Calculated properties

## amorphous ternary oxide containing indium and zinc in a mole ratio of 2 to 1, O atom (bonded to 3 In; 3.56 Å from the defect) at an O vacancy (charge +2; the missing O was bonded to 1 In and 3 Zn; nearest metals Zn at 1.8 Å, Zn at 2.0 Å, In at 2.7 Å, Zn at 2.7 Å and In at 3.3 Å)
r²SCAN results
remark: not checked against measurements; a learned potential made the glass; without the cell's charged background, about 0.2 eV higher per unit of positive charge; with the core hole its sign may differ
initial-state oxygen 1s core-electron binding energy minus its mean value in the film without defects: 0.14 eV
initial-state O 1s core-level binding energy shift relative to the same atom in the defect-free structure: 0.38 eV

## 3C-SiC in F4̄3m, Zn at the Si position (ZnSi), 3C polytype, charge +1, spin 3/2, about Td symmetry, nucleus: Si with 4 C at 1.88 to 1.89 Å, 4.64 Å from the atom with the most spin, mean of 12 alike
DD-PBE0 on HSE06 geometries results
remark: the isotropic part lacks core polarization
isotropic hyperfine constant a(²⁹Si): 0.43 MHz
anisotropic ²⁹Si hyperfine constant b (A∥ = a + 2b): -0.39 MHz

## amorphous In-Ga-Zn oxide (In:Ga:Zn = 10:1:1), In atom (bonded to 6 O; 2.53 Å from the defect) at an O vacancy (charge +2; the missing O was bonded to 2 In and 1 Ga; nearest metals Ga at 1.3 Å, In at 2.4 Å, In at 2.5 Å, Zn at 2.9 Å and In at 3.3 Å)
HSE06 on r2SCAN geometries results
remark: such values missed their lab check, which had only other elements; a learned potential made the glass; includes a lasting rearrangement of the glass
¹¹⁵In NMR quadrupolar coupling parameter C_Q: 79 MHz

## bulk AlP (F-43m) in which 3.12% of the aluminum sites are occupied by beryllium (impurity density 7.6×10²⁰ cm⁻³), neutral dopants in a periodic supercell, undoped r2SCAN lattice parameters, without SOC
TASK on r2SCAN geometries results
remark: not checked against measurements
shift of the valence band maximum on doping, referenced to the host atomic cores: 0.108 eV
Bloch spectral weight of the VB edge: 98 %
beryllium character of the valence band edge: 0.9 %
doping-induced conduction band edge shift (aligned at the host cores): 0.084 eV
unfolded spectral weight of the conduction band minimum: 100 %
percentage contribution of beryllium to the conduction band minimum (CBM): 0.7 %

## adsorbate-free RuO₂(110), etch step CHF3(g) → CHF2 (on 1 O and 1 Ru) + F (on 1 Ru) (CHF3 breaking its C-F bond), 1.18 nm² surface cell
RPBE//r2SCAN+rVV10 results
remark: not checked against measurements; its electronic state is in doubt; r2SCAN+rVV10's magnetism here may be an artefact
forward activation barrier starting from the adsorbed reactant: 1.66 eV
energy of the TS referenced to the separated reactants: 1.84 eV
backward reaction barrier: 2.64 eV
overall barrier (largest rise from any state to a later one): 1.84 eV

## reaction Mo(C₆H₆)₂* → Mo(cyclo[CCHCHCHCHCH])(C₆H₆)* + H* on C₆H₆-precovered Mo(321), C₆H₆ density 1.2 nm⁻², surface cell area 1.67 nm²
harmonic transition-state theory on optB88-vdW//rev-vdW-DF2 results
remark: the same calculation in rev-vdW-DF2 missed its lab check on clean surfaces' barriers; an adsorbate's ring lies on the surface, and has nearly left its metal; DFT didn't follow the whole path; may be too fast, as any rise to the separated fragments isn't counted
log10(k_1/s⁻¹), forward step, T = 200 °C: 8.4
log10(k_1/s⁻¹), forward step, T = 300 °C: 9.2
log10(k_1/s⁻¹), forward step, T = 400 °C: 9.7

## reaction HI* → H* + I* on Ru(0001) precovered with 1.3 dmpd per nm², 1.59 nm² cell, dmpd: 2,4-dimethylpentadienyl
r2SCAN+rVV10//rev-vdW-DF2 results
remark: the same calculation in rev-vdW-DF2 missed its lab check on clean surfaces' barriers; an adsorbed state may be short-lived; the saddle is mainly another motion than the bond's breaking
forward activation barrier from the adsorbed reactant: 0.31 eV

## adsorbate-free Au(111) surface, ordered monolayer of the carboxylic acid C3H6O2 (R-COOH → RCOO* + ½ H2, R = ethyl)
optB88-vdW on rev-vdW-DF2 geometries results
remark: not checked against measurements; without the herringbone reconstruction; a small difference, which magnifies errors
incremental reaction energy per added molecule (3.92 → 4.58 nm⁻², negative if exothermic): -0.6 eV
incremental reaction energy per added molecule (4.58 → 5.49 nm⁻², negative if exothermic): 0.0 eV

## bare Cu(111) slab, Al atom (in CH3Al; bonded to C, and to 3 Cu of the surface) of the adsorbed product of the step AlMe2* → AlMe* + Me* (earlier: AlMe3 monomer dissociates at its bond to Me), surface coverage 1.14 nm⁻²
r2SCAN ΔSCF on r2SCAN+rVV10 geometries results
remark: its lab check passed, but had no case like this; its calibration, in a metal, may not carry over; the product may have lower forms
Al 2p3/2 core-level binding energy relative to E_F (calibrated against one experimental peak): 72.67 eV

## beryllium interstitial in amorphous TaC, inserted into the largest voids, then relaxed, average over sites
r²SCAN results
remark: a learned potential made the glass
magnetic moment of Be at the easiest hop's saddle: 0 μ_B
nearest-neighbor distance of Be at the saddle point of the lowest-barrier hop: 1.74 Å

## polar orthorhombic (Pca21) ZrO₂ with Al on 12.5% of the cation sites and compensating vacancies on 3.12% of the O sites, (001) film, +2% biaxial strain, Zr₂₈Al₄O₆₂ SQS cell, single domain, axis 1 = long axis, axis 3 ∥ P (fluorite reference)
PBEsol results
remark: not checked against measurements; the polar phase is strongly distorted; a more distorted form of the stress-free polar phase is lower
effective d33 of a film clamped by its substrate, along the film normal: -9.78 pm/V

## 2H-MoTe2 in P63/mmc, Cd on Mo's site, with the pure elements as reservoirs
r2SCAN+rVV10 with HSE06 band edges results
remark: not checked against measurements
E_form (E_F at midgap): 3.33 eV
energetically most favorable charge state, Fermi level halfway between VBM and CBM: 0.00 e

## beryllium interstitial in amorphous Ta₇₅Si₂₅, inserted into the largest voids, then relaxed, average over sites
r²SCAN results
remark: not checked against measurements; a learned potential made the glass
solution energy relative to bulk Be: 0.13 eV

## HfN in Fm3̄m, stretched along [111], otherwise unconstrained
r²SCAN results
remark: past the first instability in r2SCAN
true stress σ at a tensile strain of 20%: 62.3 GPa
true stress σ at a tensile strain of 22.5%: 69.0 GPa
true stress σ at a tensile strain of 25%: 75.3 GPa
true stress σ at a tensile strain of 27.5%: 81.1 GPa
true stress σ at a tensile strain of 30%: 86.2 GPa
true stress σ at a tensile strain of 32.5%: 90.5 GPa

## aqueous cleavage of the Si-N bond of the silicon oxynitride cluster model Si(OSiH₃)(NH₂)₂-NHSiH₃ by HF₂⁻ with NH₄⁺, reactants plus 3 explicit H2O, preformed etchant complex conc. 1 M, associative mechanism, alt. to lowest path found
ωB97M-V/SMD//B3LYP-D4 results
remark: this method missed its lab check; ωB97M-V's Si-N barriers are far below those from measured etch rates
overall free-energy barrier ΔG‡ (25 °C, largest climb from the reactants or any earlier minimum): 77.6 kJ/mol

## amorphous ternary oxide containing indium and zinc in a mole ratio of 5 to 1, O atom (neighbours Zn at 2.06 Å (which has 5 O), In at 2.07 Å (5 O), In at 2.13 Å (5 O), In at 2.52 Å (4 O); 3.06 Å from the defect) at an O vacancy holding one H (charge -1; as H on metal; the missing O was bonded to 4 In; nearest metals In at 1.9 Å, In at 2.0 Å, In at 2.3 Å, In at 2.9 Å and Zn at 3.7 Å)
LAK on r2SCAN geometries results
remark: such values missed their lab check; a learned potential made the glass; it may ionize in a larger cell; metals trap two of the electrons, and in HSE06 such forms are almost never as stable as charge +1
nuclear quadrupole coupling constant C_Q of ¹⁷O: -3.29 MHz
EFG asymmetry parameter η: 0.62

## 2H-MoS₂ (P63/mmc) with 6.25% of the S atoms replaced by Sb (2.3×10²¹ cm⁻³), bulk layered compound, periodic impurities in the neutral charge state, lattice vectors from r2SCAN+rVV10 before doping, SOC off
r2SCAN on r2SCAN+rVV10 geometries results
remark: not checked against measurements; its carriers are neither clearly free nor bound
shift of the valence band maximum on doping, referenced to the host atomic cores: 0.179 eV
Bloch spectral weight of the VB edge: 92 %
antimony character of the valence band edge: 4.8 %
valence band edge spin splitting (minority minus majority): 0.046 eV
doping-induced conduction band edge shift (aligned at the host cores): 0.007 eV
unfolded spectral weight of the conduction band minimum: 91 %

## amorphous Ga-Zn oxide (Ga:Zn = 5:1), O atom (bonded to 2 Ga and 1 Zn; 2.60 Å from the defect) at interstitial H (charge +1; as a hydroxyl; nearest metals Ga at 2.4 Å, Ga at 2.5 Å, Ga at 2.9 Å, Ga at 3.1 Å and Zn at 3.3 Å)
r²SCAN results
remark: not checked against measurements; a learned potential made the glass; without the cell's charged background, about 0.2 eV higher per unit of positive charge; with the core hole its sign may differ
initial-state oxygen 1s core-electron binding energy minus its mean value in the film without defects: -0.06 eV
initial-state O 1s core-level binding energy shift relative to the same atom in the defect-free structure: 0.10 eV

## O vacancy decorated with 2 H atoms in the interfacial region of orthorhombic Hf₀.₅Zr₀.₅O₂(100) on amorphous Al₂O₃, depth in a-Al₂O₃ = 0.0 Å, relative to interface 1
HISS results
remark: one site in one model; a metastable level in HSE06; the passivant doesn't stay bonded at the defect; its depth differs with its charge; the same calculation in HSE06 missed its lab check
E_t − E_V (+3/+2, o-Hf₀.₅Zr₀.₅O₂): 2.11 eV

## the aqueous cleavage of the Ti-O bond of TiF3-OSi(OH)3 (a cluster model of a silicate of Ti) by acid hydrolysis with H3O⁺, 3 further explicit waters, etchant at 1 mol/L, hydrolysis
ωB97M-V/SMD//B3LYP-D4 results
remark: this method missed its lab check; includes the metal's uptake of water; the metal may hold too few waters; forms with a further bridge, which can be much lower, were left out
reactant complex (RC) electronic energy relative to infinitely separated reactants: -89.8 kJ/mol
TS electronic energy relative to free reactants (Ti-O bond breaking): -36.2 kJ/mol
product complex (PC) electronic energy relative to infinitely separated reactants: -85.4 kJ/mol

## an O vacancy with added H near the interface of monoclinic HfO2(001) on amorphous SiO2, 1.5 Å into the monoclinic HfO2 from interface 1
HISS results
remark: one site in one model; the defect moves or rebonds away from this site; the passivant doesn't stay bonded at the defect; its depth differs with its charge; not checked against measurements
detachment energy of hydrogen as a free atom, with the charge state staying at +2: 1.15 eV
binding energy (positive if bound) relative to a free H atom (Fermi level at the VBM of monoclinic HfO2): 5.62 eV
binding energy (positive if bound) relative to a free H atom (Fermi level at mid-gap of monoclinic HfO2): 2.36 eV

## hydroxylated α-Al₂O₃(0001) (15.3 bridging OH/nm²), N atom (in a molecule with no bond to the surface; bonded to H, C and N; donating an H bond to O) of intact adsorbed 1,2,4-triazole, surface coverage 0.73 nm⁻²
HSE06 ΔSCF on r2SCAN+rVV10 geometries results
N 1s core-level binding energy (CLBE, from the surface's pre-adsorption vacuum level, aligned to one measured peak): 405.50 eV

## beryllium interstitial in amorphous Ru₅₀Zr₅₀, inserted into the largest voids, then relaxed, average over sites
RPBE on r2SCAN geometries results
remark: not checked against measurements; a learned potential made the glass; some hops end in hardly any well
insertion energy at the transition state of the easiest hop, with respect to bulk Be: 0.50 eV

## AsH₃-adsorbed hydroxylated bixbyite In₂O₃ (111) surface, 3.4 bridging OH groups/nm², molecular adsorbate, areal density 0.56 nm⁻²
r2SCAN+rVV10 results
remark: not checked against measurements
ΔE_ads (negative means binding): -0.55 eV

## wurtzite-structured ZnO(101̄0) with no adsorbates, reaction SiH3(NiPr2) → SiH3* + NiPr2* (dissociative adsorption), 1.34 nm² surface cell
r2SCAN+rVV10 results
remark: this method missed its lab check on barriers; a barrierless path may exist; a lower path may exist; other bonds change too; the path was followed in a higher electronic state
activation energy from an intermediate: 0.68 eV
apparent barrier referenced to separated reactants: -0.82 eV
reverse reaction barrier measured from an intermediate: 0.58 eV
overall energy barrier (largest rise from any state to a later one): 0.68 eV

## interstitial O in amorphous InGaZnO4 (cooled at 270 K/ps)
HSE06 (relaxed in HSE06) results
remark: a learned potential made the glass; not checked against measurements, and a related check on crystals missed
std. dev. of the charge-state transition level ε(-1/-2) over sites: 0.20 eV
site-to-site standard deviation of the charge transition level ε(0/-2) relative to the VBM: 0.20 eV

## otherwise H-covered Si(110), those unreacted Si-H bonds that were held in place (6 per cell) around the step GaCl3(g) → GaCl2* + Cl* (at two bonded surface atoms (bare Si and bare Si)), 1.3 nm² cell
finite-field PBEsol results
remark: not checked against measurements; the product may have lower forms; each bond is taken as a local mode
sum of the infrared intensities of their stretching vibrations after the step, for light polarized along the surface normal: 16 km/mol

## ζ-Nb₂O₅, Au at an interstitial site (Auᵢ), using elemental reference phases for the atomic chemical potentials
r2SCAN with HSE06 band edges results
remark: a lower state may be missing; not checked against measurements
E_form (E_F at midgap): 2.34 eV
energetically most favorable charge state, Fermi level halfway between VBM and CBM: 1 e

## hydroxylated (0001) slab of hexagonal La₂O₃ (OH coverage: 10.0 nm⁻²), O atom (in CHO2; bonded to C, and to La of the surface; accepting 3 H bonds from O) of reacted HCOOH (split into CHO2 (on La) and H (on O)), surface coverage 0.83 nm⁻²
PBEsol ΔSCF on r2SCAN+rVV10 geometries results
remark: its lab check passed, but had no case like this; one of several forms of this termination; the surface is metastable, as it has a lower form; other products may be lower; a little less sure, as it converged slowly
O 1s core-level binding energy (CLBE, from the surface's pre-adsorption vacuum level, aligned to one measured peak): 535.29 eV

## CF4 adsorbed on GaN(0001), with NH2 on three in four of the top Ga atoms and NH3 on the rest, coverage 0.95 per nm², intact
RPBE-D3//r2SCAN+rVV10 results
remark: not checked against measurements; the slab has an unscreened polarization field
ΔE_ads (negative means binding): -0.12 eV

## MgO in Fm3̄m, Fe at the Mg position (FeMg), charge +2, spin 2, about D4h symmetry, nucleus: Mg with 6 O at 2.06 to 2.14 Å, 3.01 Å from the atom with the most spin, mean of 4 alike
r2SCAN on HSE06 geometries results
²⁵Mg quadrupolar coupling constant C_Q: -2.39 MHz
N↑ − N↓ in the atom's Voronoi cell: 0.003 electrons

## amorphous In-Ga-Zn oxide (In:Ga:Zn = 2:3:1), O atom (bonded to 3 Ga; 2.75 Å from the defect) at interstitial H (charge -1; as H on metal; nearest metals Ga at 1.5 Å, Ga at 2.4 Å, Ga at 2.8 Å, Ga at 3.1 Å and Ga at 3.3 Å)
LAK on r2SCAN geometries results
remark: such values missed their lab check; a learned potential made the glass; usually not the lowest form at this charge; includes a lasting rearrangement of the glass
nuclear quadrupole coupling constant C_Q of ¹⁷O: 4.29 MHz